CaPtSb (space group Pnma), r2SCAN structure, axes b < a < c
functional: HSE
product ρλ of resistivity and mean free path (constant mean free path, along a): 25.9 ×10⁻¹⁶ Ω m²
product ρλ of resistivity and mean free path (constant mean free path, along b): 12.8 ×10⁻¹⁶ Ω m²
product ρλ of resistivity and mean free path (constant mean free path, along c): 24.4 ×10⁻¹⁶ Ω m²
product ρλ of resistivity and mean free path (constant mean free path, from the conductivity's mean over directions): 19.0 ×10⁻¹⁶ Ω m²

beta-Si3N4, P_{Si}-H_{i}, C1 geometry, q = -2
functional: r²SCAN
bond length H-N (at the defect): 1.023 Å
distance H···N (to the nearest acceptor that the defect's H faces): 2.049 Å
net spin moment: 0 μB

Al(C2H5)3Br* on γ-TiAl(110) with Al termination
functional: rev-vdW-DF2
shortest bond from adsorbate Br to surface Al: 2.53 Å
shortest bond from adsorbate C to surface Al: 2.53 Å
Al-Br bond length within the adsorbate: 2.57 Å
longest Al-C bond length within the adsorbate: 2.03 Å
longest C-C bond length within the adsorbate: 1.54 Å

SiF4 adsorbed on Si0.5Ge0.5(100)-(2×1), with one H on each dimer atom, coverage 0.82 per nm², intact
functional: ωB97M-V//r2SCAN+rVV10
remark: not checked against measurements; one random arrangement of the alloy
adsorption energy (negative if bound): -0.27 eV

a-In–Ga–Zn–O with cation ratio In:Ga:Zn = 3:1:2, In atom (bonded to 5 O; 3.68 Å from the defect) at an O vacancy (charge +2; the missing O was bonded to 1 In and 2 Zn; nearest metals Zn at 2.2 Å, In at 2.6 Å, Zn at 2.9 Å, Zn at 3.2 Å and In at 3.2 Å)
functional: r²SCAN
remark: not checked against measurements; a learned potential made the glass; without the cell's charged background, about 0.2 eV higher per unit of positive charge; with the core hole its sign may differ
initial-state In 1s binding-energy shift (relative to its element's mean in the defect-free film): 0.46 eV
initial-state In 1s binding-energy shift (relative to the same atom without the defect): 0.07 eV

methylated amorphous SiO2 as a model for SiOCH, with 2.8 Si–CH3 nm⁻² and 1.4 OH nm⁻², MoO2Br2 adsorbed, supercell area of 1.45 nm²
functional: transition-state theory on r2SCAN+rVV10
remark: not checked against measurements; one patch of a glass that a learned potential made; the slab may have a lower form
Arrhenius activation energy of molecular desorption (250 °C): 0.59 eV
log10 of the prefactor of molecular desorption in s⁻¹ (250 °C): 17.5
log10 of the rate constant of molecular desorption in s⁻¹ (150 °C): 10.4
log10 of the rate constant of molecular desorption in s⁻¹ (250 °C): 11.8
log10 of the rate constant of molecular desorption in s⁻¹ (350 °C): 12.7

aqueous cleavage of the Ga-N bond of Ga(OH)2(H2O)-NHGa(OH)2(H2O) (a cluster model of GaN) by oxalic acid, with 3 extra explicit water molecules and 1 M etchant, route where the new group first attaches to the metal
functional: ωB97M-V/C-PCM//B3LYP-D4
remark: this method missed its lab check; in ωB97M-V/SMD it lies below a neighboring minimum, so is no barrier from that side; the vibrations don't confirm a saddle; includes the metal's uptake of water; the metal may hold too few waters; forms with a further bridge, which can be much lower, were left out
Gibbs energy of the first transition state relative to the separated reactants (Ga-O forms, 25 °C): 4.0 kJ/mol

MgO (space group #225), B_{Mg}-H_{i}, lowest-energy structure taken separately for each charge
functional: DD-r2SCAN
remark: not checked against measurements
transition level above valence band (+2/0): 4.41 eV
pressure coefficient of the transition level's height above the valence band (+2/0): -6 meV/GPa
pressure coefficient of the transition level's depth below the conduction band (+2/0): 71 meV/GPa

amorphous InGaZnO4, H atom (neighbours Ga at 1.64 Å (which has 4 O), In at 2.07 Å (5 O); nearest O at 2.49 and 2.49 Å) at an O vacancy holding one H (charge 0; as H on metal; the missing O was bonded to 2 In, 1 Ga and 1 Zn; nearest metals Ga at 2.1 Å, In at 2.2 Å, Zn at 2.3 Å, In at 2.3 Å and Zn at 3.3 Å)
functional: r²SCAN
remark: a learned potential made the glass; the structure isn't a minimum in HSE06; it may ionize in a larger cell; this form is never the stable one in HSE06
net s spin on the atom (in its PAW sphere): 0.009 electrons

loss of one H atom from adsorbed CH3CH(CH3)CH2C(CH3)CH3 to the Ru(10-11) surface, leaving CH3CH(CH3)CHC(CH3)CH3* and H*
functional: r2SCAN+rVV10//rev-vdW-DF2
remark: the same calculation in rev-vdW-DF2 missed its lab check
activation barrier from the adsorbed reactant: 0.01 eV

Si(100)-(2×1):Cl with one Cl on each dimer atom, etch step (*Ge)SiCl3 + Cl(g) → *Ge• + SiCl4(g) (Cl• breaking the last Si-Ge back bond, from the Si side; once the site has reacted with 2 Cl2; Ge in place of three of the site's Si neighbours), cell area 1.18 nm²
functional: HSE06-D3(BJ)//r2SCAN+rVV10
remark: not checked against measurements; includes the strain of a crowded layer; other bonds change too
desorption energy of the gaseous product: 0.40 eV

2H-AlN, Ge_{Al} defect, lowest-energy structure taken separately for each charge
functional: r²SCAN
remark: not checked against measurements
transition level above valence band (+1/-1): 4.15 eV
pressure coefficient of the transition level's height above the valence band (+1/-1): 26 meV/GPa
pressure coefficient of the transition level's depth below the conduction band (+1/-1): 16 meV/GPa

isolated neutral Se–W diatomic system, lowest-energy state found, zero impact parameter, as a function of c.m. collision energy
functional: scalar-relativistic MP2
remark: not checked against measurements; lacks spin-orbit coupling, which matters here
distance of closest approach (at 1 eV): 1.746 Å
distance of closest approach (at 3 eV): 1.694 Å
distance of closest approach (at 10 eV): 1.574 Å
distance of closest approach (at 30 eV): 1.397 Å
distance of closest approach (at 100 eV): 1.144 Å
distance of closest approach (at 300 eV): 0.905 Å

(Mg, Zr)-codoped w-GaN with Mg on 8.33% and Zr on 8.33% of cation sites, relaxed lattice parameters and positions (zero stress), one Ga40Mg4Zr4N48 SQS, no configurational averaging
functional: HSE
remark: not checked against measurements
electromechanical coupling kt²: 4.2 %

aqueous cleavage of the Ti-N bond of Ti(OH)3-NHTi(OH)3 (a cluster model of the oxidised surface of a nitride of Ti) by NH2OH (by its O), with 3 extra explicit water molecules and 1 M etchant, route where the new group first attaches to the metal
functional: r2SCAN-D4/SMD//B3LYP-D4
remark: this method missed its lab check; includes the metal's uptake of water; the metal may hold too few waters; forms with a further bridge, which can be much lower, were left out
Gibbs energy of the reactant complex relative to the separated reactants (25 °C): -26.4 kJ/mol
Gibbs energy of the first intermediate relative to the separated reactants (with the bond whole and a new group other than water on the metal, 25 °C): -16.1 kJ/mol
Gibbs energy of the second intermediate relative to the separated reactants (with the bond whole and a new group other than water on the metal, 25 °C): -46.7 kJ/mol
Gibbs energy of the product complex relative to the separated reactants (25 °C): -118.0 kJ/mol

MoOBr2 adsorbed on Mo(110)
functional: RPBE//rev-vdW-DF2
remark: the same calculation in rev-vdW-DF2 missed its lab check on binding energies; some starts fell apart, so it may be short-lived
harmonic free energy of adsorption at 10 Pa (200 °C): -1.86 eV
harmonic free energy of adsorption at 10 Pa (300 °C): -1.57 eV
harmonic free energy of adsorption at 10 Pa (400 °C): -1.28 eV